| crystal | symmetry | case | functional | remark | result | measured |
|---|---|---|---|---|---|---|
| rhombohedral NbVCO(11$\bar{2}$0) surface | No. 160 | 6.1 Å thick film | DFT-r2SCAN | - | electronic density of states near the Fermi level (within about 0.2 eV) 0.533 states/eV per atom | - |
| rock-salt NbC | Fm-3m | (110) surface, 7.9 Å film | DFT-PBEsol | - | electronic density of states near the Fermi level (within about 0.2 eV) 0.509 states/eV per atom | - |
| 1T-FeCl$_2$ | No. 164 | - | rev-vdW-DF2 | - | electronic density of states near the Fermi level (within about 0.2 eV) 0.806 states/eV per atom; mean carrier speed at the Fermi energy 1.482 10⁵ m/s; spin polarization ratio near the Fermi energy -100 %; maximum local spin moment 3.498 Bohr magnetons | FeCl2 (hexagonal, R-3m): ordered moment 4.4 μB (for Fe, neutron diffraction) |
| orthorhombic ZrNb$_2$CN$_2$ | No. 71 | - | r²SCAN+rVV10 | - | electronic density of states near the Fermi level (within about 0.2 eV) 0.325 states/eV per atom | - |
| VSi2 | - | (001) film, about 10 Å thick, with Nb for the outermost V | rVV10 | - | electronic density of states near the Fermi level (within about 0.2 eV) 0.642 states/eV per atom | - |
| hexagonal AuCuSn$_2$ | No. 187 | - | DFT-PBE | - | electronic density of states near the Fermi level (within about 0.2 eV) 0.348 states/eV per atom; modulus of rigidity (Hill average) 26.75 GPa; Young's modulus (Voigt–Reuss–Hill average) 71.75 GPa; c$_{11}$ 100.2 GPa; c$_{12}$ 69.82 GPa; c$_{13}$ 50.77 GPa | - |
| ZrTiGeSi3 | C2 | - | DFT-r2SCAN | - | electronic density of states near the Fermi level (within about 0.2 eV) 0.333 states/eV per atom | - |
| WReSe4 | Cm | sheet, 1 layer | PBE+D3(BJ) | - | electronic density of states near the Fermi level (within about 0.2 eV) 0.382 states/eV per atom | - |
| rock-salt InN(001) surface | - | 9.4 Å thick film | PBE+SOC | - | electronic density of states near the Fermi level (within about 0.2 eV) 0.088 states/eV per atom | - |
| orthorhombic Ta$_3$MoCo$_2$(110) surface | No. 42 | 8.5 Å thick film | DFT-PBEsol | - | electronic density of states near the Fermi level (within about 0.2 eV) 1.056 states/eV per atom | - |
| tetragonal CaIn(100) surface | No. 139 | 10.9 Å thick film | DFT-PBEsol | - | electronic density of states near the Fermi level (within about 0.2 eV) 0.640 states/eV per atom | - |
| Sr2CuO4 | I4/mmm | - | DFT-PBE | doubtful | electronic density of states near the Fermi level (within about 0.2 eV) 0.306 states/eV per atom | - |
| Mg3Au | P63/mmc | (0001) surface, 8.6 Å film | DFT-PBE | - | electronic density of states near the Fermi level (within about 0.2 eV) 0.380 states/eV per atom | - |
| monoclinic FeTi$_2$S$_2$Se$_2$(001) surface | No. 12 | 10.5 Å thick film | DFT-PBEsol | doubtful | electronic density of states near the Fermi level (within about 0.2 eV) 0.525 states/eV per atom | - |
| orthorhombic ordered NbS$_{1.5}$Te$_{0.5}$ | No. 31 | atomically thin sheet, 2L | DFT-PBEsol | - | electronic density of states near the Fermi level (within about 0.2 eV) 0.760 states/eV per atom | - |
| orthorhombic TiMo(100) surface | No. 65 | 9.4 Å thick film | DFT-r2SCAN | - | electronic density of states near the Fermi level (within about 0.2 eV) 1.209 states/eV per atom | - |